Formula  System  Theory  Remark  Result
MoF2(ads) → MoF(ads) + F(ads) on Mo(110) at an I precoverage of 6.2 nm⁻²  slab cell with a surface area of 1.12 nm²  r2SCAN+rVV10//rev-vdW-DF2  this method puts whole depositions too far uphill  ΔE_r (each adsorbed species calculated separately) -0.14 eV
reaction TaCp(CO)2* → Ta(CO)2* + (Cp)* on Si-terminated TaSi2(10-12)  -  RPBE//rev-vdW-DF2  this method puts whole depositions too far uphill; the surface itself rearranges  ΔE_r (each adsorbed species calculated separately) 0.71 eV
*Al(C2H5)2Cl → *Al(C2H5)Cl + *C2H5 on the Al-terminated (110) facet of Al3Ta  -  optB88-vdW//rev-vdW-DF2  this method puts whole depositions too far uphill  ΔE_r (each adsorbed species calculated separately) 0.22 eV
otherwise clean Si(001)-2×1  reaction GeH2* → GeH* + H* (decomposition of an adsorbed fragment; the group's H moves to a surface Si atom that is two bonds from its site) bridging the two atoms of one dimer (Si and Si), 2.36 nm² cell  RPBE//r2SCAN+rVV10  not checked against measurements; the path was followed in a higher electronic state  reaction energy ΔE -0.28 eV
otherwise H-covered 4H-SiC(11-20)  reaction C2H4(g) → C2H4* (addition to dangling bonds; one C atom bonds to the bare site) at a bare Si atom, a neighbouring C bears H, 1.07 nm² cell  r2SCAN+rVV10  not checked against measurements  reaction energy ΔE, separated reactants → product -1.09 eV
the reaction CH* + O* → OH* + C* on Ru(10-15)  -  RPBE//rev-vdW-DF2  not checked against measurements  ΔE_r (each adsorbed species calculated separately) 0.34 eV
amorphous HfO2 with 6.7 OH per nm²  reaction [CH3S]* + Hf(NMe2)4 → NMe2* + [CH3S]Hf(NMe2)3 (Hf(NMe2)4 = tetrakis(dimethylamido)hafnium) at a full inhibitor layer of methanethiol (bound by MeSH + OH* → CH3S* + H2O; 3.3 per nm²), less one molecule per cell,, 1.19 nm² cell  r2SCAN+rVV10  not checked against measurements; one patch of a glass that a learned potential made  reaction energy from the separated reactants to the separated products 0.19 eV
AlH(CH2CHCH2)(a) → AlH(a) + CH2CHCH2(a), RhAl(110), Al/Rh termination  -  rev-vdW-DF2  this method puts whole depositions too far uphill  ΔE_r (each adsorbed species calculated separately) -0.09 eV
a-WO3 surface (4.1 OH nm⁻²) representing the native oxide of tungsten  reaction MoO2Br2 → MoO2Br* + Br*, in-plane cell area 1.46 nm²  ωB97M-V//r2SCAN+rVV10  not checked against measurements; a structure isn't fully relaxed; one patch of a glass that a learned potential made  energy of the adsorbed products relative to the separated reactants -0.52 eV
Si0.5Ge0.5(100)-(2×1) surface, each dimer atom capped by one F  etch step (*Si)SiF3 + *Ge-F → *Si + *Ge + SiF4(g) (SiF4 leaving, with a neighbour's F; once the site has reacted with 2 F2), initial bonded neighbors of one Si at the site: F 1.56 Å, F 1.59 Å, F 1.60 Å, Si 2.34 Å, 1.22 nm² slab cell  rev-vdW-DF2//r2SCAN+rVV10  r2SCAN+rVV10 missed its lab check on desorption; one random arrangement of the alloy  reaction energy to the separated products -0.22 eV; desorption energy of the gaseous reaction product 0.29 eV
amorphous SiO2 with 4.1 OH/nm²  reaction Ru(acac)2(CO)2 → Ru(acac)2(CO)* + CO (Ru(acac)2(CO)2 = bis(acetylacetonato)dicarbonylruthenium) at a full inhibitor layer of (dimethylamino)trimethylsilane (bound by SiMe3(NMe2) + H* → SiC3H9* + C2H7N; 2.8 per nm²), in-plane cell area 1.45 nm²  r2SCAN+rVV10  not checked against measurements; one patch of a glass that a learned potential made; the separated products may be too high; the slab has a lower form  reaction energy from the separated reactants to the separated products 2.16 eV
reaction Mo((CH3)3CN)2(N(CH3)2)2* → Mo(CH3C(CH2)(CH3)N)((CH3)3CN)(N(CH3)2)2* + H* on Si-terminated hexagonal MoSi2(10-11)  -  r2SCAN+rVV10//rev-vdW-DF2  this method puts whole depositions too far uphill  ΔE_r (each adsorbed species calculated separately) -0.79 eV
H2(a) + Cl(a) → HCl(a) + H(a) on Rh(111)  -  r2SCAN+rVV10//rev-vdW-DF2  not checked against measurements; the slab's lower magnetic state isn't used  ΔE_r (each adsorbed species calculated separately) 1.11 eV
reaction hfac* + O* → CF3C(O)CC(CF3)O* + OH* on Cu(111)  hfac: hexafluoroacetylacetonate  r2SCAN+rVV10//rev-vdW-DF2  not checked against measurements  ΔE_r (each adsorbed species calculated separately) -0.28 eV
elementary step Mo(NH2)I* → Mo(NH2)* + I* on β-Mo2N(001) (Mo/N termination)  -  rev-vdW-DF2  this method puts whole depositions too far uphill; the program warned about an electronic state  ΔE_r (each adsorbed species calculated separately) 0.13 eV
reaction NiCp(NO)* → Ni(Cp)* + NO* on Si-terminated NiSi2(111)  -  optB88-vdW//rev-vdW-DF2  this method puts whole depositions too far uphill; the surface itself rearranges  ΔE_r (each adsorbed species calculated separately) -0.45 eV
*CCO → *C2 + *O over Ir(111)  -  optB88-vdW//rev-vdW-DF2  not checked against measurements  ΔE_r (each adsorbed species calculated separately) 1.54 eV
*AlH(CH3)Cl → *AlH(CH3) + *Cl on the Al/Ni-terminated NiAl(110) facet  -  optB88-vdW//rev-vdW-DF2  this method puts whole depositions too far uphill  ΔE_r (each adsorbed species calculated separately) 0.48 eV
the reaction Sc(MeCp)* + H* → Sc* + MeCpH* on Al/Sc-terminated Al3Sc(111)  MeCpH: 1-methylcyclopentadiene  r2SCAN+rVV10//rev-vdW-DF2  this method puts whole depositions too far uphill  ΔE_r (each adsorbed species calculated separately) 2.34 eV
elementary step *TiNCl → *TiN + *Cl over N/Ti-terminated TiN(100)  -  RPBE//rev-vdW-DF2  this method puts whole depositions too far uphill  ΔE_r (each adsorbed species calculated separately) 1.05 eV
the reaction Ru(dmbd)* → Ru(CH3C(CH2)C(CH2)CH2)* + H* on Al-terminated RuAl(100)  dmbd: 2,3-dimethylbutadiene  optB88-vdW//rev-vdW-DF2  this method puts whole depositions too far uphill  ΔE_r (each adsorbed species calculated separately) 0.27 eV
*CF2 → *CF + *F over W(110)  -  optB88-vdW//rev-vdW-DF2  not checked against measurements  ΔE_r (each adsorbed species calculated separately) -2.48 eV
I loss from SiI3* to give SiI2* and I* on the Si-terminated (210) facet of TiSi (axis convention b < c < a)  -  rev-vdW-DF2  not checked against measurements; an adsorbate has partly split; a bond is so stretched that an adsorbate may be little more than its pieces  ΔE_r (each adsorbed species calculated separately) -0.44 eV
*CH3C(CH)NCHC → *CH3C(CH)N + *CHC on the Si-terminated (111) facet of CoSi2  -  optB88-vdW//rev-vdW-DF2  not checked against measurements  ΔE_r (each adsorbed species calculated separately) 0.22 eV
amorphous Al2O3 with 7.2 OH/nm²  reaction O-H* + MoO2Br2 → O-MoO2Br* + HBr at a full inhibitor layer of acetylacetone (enol) (bound by Hacac + OH* → C5H7O2* + H2O; 3.6 per nm²), less one molecule per cell,, in-plane cell area 1.11 nm²  optB88-vdW//r2SCAN+rVV10  not checked against measurements; one patch of a glass that a learned potential made; the slab has a lower form  energy of the adsorbed products relative to the separated reactants -0.82 eV; reaction energy from the separated reactants to the separated products -0.77 eV
the reaction SiBrCl2* → SiBrCl* + Cl* on Si-terminated C54-TiSi2(111)  -  r2SCAN+rVV10//rev-vdW-DF2  not checked against measurements  ΔE_r (each adsorbed species calculated separately) 0.08 eV
a-MoO3 with 4.1 OH/nm² (Mo native oxide model)  reaction Hf(MeCp)2Me(OMe) → Hf(MeCp)2(OMe)* + Me* (Hf(MeCp)2Me(OMe) = methoxo(methyl)bis(methylcyclopentadienyl)hafnium), in-plane cell area 1.46 nm²  HSE06-D3(BJ)//r2SCAN+rVV10  not checked against measurements; one patch of a glass that a learned potential made  energy of the adsorbed products relative to the separated reactants -2.20 eV
*HCN → *CN + *H on t-WSi2(112) (tetragonal phase, Si-terminated)  -  rev-vdW-DF2  not checked against measurements; the surface itself rearranges  ΔE_r (each adsorbed species calculated separately) 0.09 eV